Computed values

Au2IrCoSr8 (I4/mmm, #139) by DFT (LDA) (remark: doubtful: it includes the strain energy of another functional's geometry) => ΔE_mix vs. P4/mmm Sr4IrAu and P4/mmm Sr4CoAu 0.393 meV/atom